Compound & Space group & Method & Result \\
\hline
LiCaSb & F-43m & r2SCAN & density 3.13 g/cm³; energy above competing phases 113 meV/atom; cohesive energy 3.07 eV/atom \\
Nb6Si2B & P-62m & PBE & density 7.34 g/cm³; cohesive energy 6.86 eV/atom; states at Fermi level 1.01 per eV per atom \\
RbTlSe2 & I-42d & PBE & density 4.93 g/cm³; energy above competing phases 16 meV/atom; cohesive energy 2.64 eV/atom \\
RbTaB2O6 & Pmn21 & r2SCAN & density 4.56 g/cm³; energy above competing phases -8 meV/atom; cohesive energy 6.59 eV/atom \\